[harmonic transition-state theory on rev-vdW-DF2] the reaction RhCl(PF3)2* → Rh(PF3)2* + Cl* on Rh(211) precovered with 5.6 Cl per nm², 1.78 nm² cell (remark: this method missed its lab check on clean surfaces' barriers; the saddle has no imaginary mode on a rigid slab; may be too fast, as any rise to the separated fragments isn't counted): decadic logarithm of the reactive sticking coefficient at 300 °C in the absence of blocking by the layer = 0.0
[harmonic transition-state theory on r2SCAN+rVV10//rev-vdW-DF2] CH3OH* → CH3O* + H* on Mo(110) precovered with 8.0 O/nm², cell cross-section 1.12 nm^2 (remark: the same calculation in rev-vdW-DF2 missed its lab check on clean surfaces' barriers; any barrier to entering the layer is left out): decadic logarithm of the reactive sticking coefficient at 300 °C in the absence of blocking by the layer = 0.0
[harmonic transition-state theory on r2SCAN+rVV10//rev-vdW-DF2] reaction ScCp2Cl* → ScCp2* + Cl* on Al/Sc-terminated Al3Sc(111) precovered with 6.9 Cl per nm², cell cross-section 2.03 nm^2 (remark: the same calculation in rev-vdW-DF2 missed its lab check on clean surfaces' barriers; the barrier may be too high, as the path starts above the reactants' lowest state; any barrier to entering the layer is left out; may be too fast, as any rise to the separated fragments isn't counted): decadic logarithm of the reactive sticking coefficient at 300 °C in the absence of blocking by the layer = -2.8
[harmonic transition-state theory on RPBE//rev-vdW-DF2] reaction HI* → H* + I* on Ir(111) precovered with 1.9 (MeCp) per nm², cell cross-section 1.61 nm^2 (remark: any barrier to entering the layer is left out; the saddle is mainly another motion than the bond's breaking): decadic logarithm of the reactive sticking coefficient at 300 °C in the absence of blocking by the layer = -7.0
[harmonic transition-state theory on optB88-vdW//rev-vdW-DF2] reaction AlH3(N(CH3)3)* → AlH2(N(CH3)3)* + H* on Al-terminated RuAl(100) precovered with 2.5 Me-amd per nm², 1.61 nm² cell, Me-amd: N,N'-dimethylacetamidinate (remark: the same calculation in rev-vdW-DF2 missed its lab check on clean surfaces' barriers; any barrier to entering the layer is left out; may be too fast, as any rise to the separated fragments isn't counted): decadic logarithm of the reactive sticking coefficient at 300 °C in the absence of blocking by the layer = 0.0
[harmonic transition-state theory on r2SCAN+rVV10//rev-vdW-DF2] the reaction C6H6* → cyclo[CCHCHCHCHCH]* + H* on Si-terminated tetragonal WSi2(112) precovered with 14.5 Si per nm², 1.24 nm² cell (remark: the same calculation in rev-vdW-DF2 missed its lab check on clean surfaces' barriers; the search may have missed a lower arrangement of the layer): log10 of the reactive sticking probability at 300 °C = -3.0
[harmonic transition-state theory on optB88-vdW//rev-vdW-DF2] surface reaction SiH3Cl* → SiH2Cl* + H* on the silicon-terminated (111) face of C54-phase TiSi2 at an initial N(CH3)2 coverage of 3.7 per nm², cell cross-section 1.36 nm^2 (remark: the same calculation in rev-vdW-DF2 missed its lab check on clean surfaces' barriers; any barrier to entering the layer is left out; no saddle, as the path falls straight to the products): decadic logarithm of the reactive sticking coefficient at 300 °C in the absence of blocking by the layer = -2.8
[harmonic transition-state theory on r2SCAN+rVV10//rev-vdW-DF2] the reaction Ni(iPr-dad)2* → Ni(iPr-dad)* + iPr-dad* on Al/Ni-terminated NiAl(110) precovered with 1.8 CH3CH(CH2)CH3 per nm², 1.64 nm² cell, iPr-dad: 1,4-diisopropyl-1,4-diazabutadiene (remark: the same calculation in rev-vdW-DF2 missed its lab check on clean surfaces' barriers; any barrier to entering the layer is left out; DFT didn't follow the whole path; may be too fast, as any rise to the separated fragments isn't counted): decadic logarithm of the reactive sticking coefficient at 300 °C in the absence of blocking by the layer = -3.4
[harmonic transition-state theory on optB88-vdW//rev-vdW-DF2] conversion of adsorbed Ru(acac)2(CO)2 into adsorbed Ru(acac)2(CO) plus adsorbed CO on Ru(0001) covered beforehand with 7.5 O per nm², 1.59 nm² cell, acac: acetylacetonate (remark: the same calculation in rev-vdW-DF2 missed its lab check on clean surfaces' barriers; any barrier to entering the layer is left out; may be too fast, as any rise to the separated fragments isn't counted): decadic logarithm of the reactive sticking coefficient at 300 °C in the absence of blocking by the layer = 0.0
[harmonic transition-state theory on RPBE//rev-vdW-DF2] reaction Ti(N(CH3)2)2Cl2* → Ti(N(CH3)2)Cl2* + N(CH3)2* on Al-terminated Al3Ti(110) precovered with 2.9 N(CH3)2 per nm², cell cross-section 1.4 nm^2 (remark: the layer rearranges into a higher form than its reference, and a lower one may exist; may be too fast, as any rise to the separated fragments isn't counted): decadic logarithm of the reactive sticking coefficient at 300 °C in the absence of blocking by the layer = -40.1
[harmonic transition-state theory on r2SCAN+rVV10//rev-vdW-DF2] reaction Cu(acac)2* → Cu(CH3C(O)CHC(CH2)O)(acac)* + H* on Al-terminated θ-CuAl2(001) precovered with 16.4 H per nm², 1.83 nm² cell, acac: acetylacetonate (remark: the same calculation in rev-vdW-DF2 missed its lab check on clean surfaces' barriers; the barrier may be too high, as the path starts above the reactants' lowest state; the surface itself rearranges; the layer rearranges into a higher form than its reference, and a lower one may exist; may include a further rebuilding of the surface; may be too fast, as any rise to the separated fragments isn't counted): decadic logarithm of the reactive sticking coefficient at 300 °C in the absence of blocking by the layer = 0.0
[harmonic transition-state theory on r2SCAN+rVV10//rev-vdW-DF2] elementary step Si3H8* → SiH3SiH2SiH2* + H* on NiSi(111) (Ni/Si termination, CH2CHCH2 precoverage 1.7 nm⁻²), cell cross-section 1.16 nm^2 (remark: the same calculation in rev-vdW-DF2 missed its lab check on clean surfaces' barriers; the saddle has no imaginary mode on a rigid slab; any barrier to entering the layer is left out; the saddle is mainly another motion than the bond's breaking): decadic logarithm of the reactive sticking coefficient at 300 °C in the absence of blocking by the layer = -0.3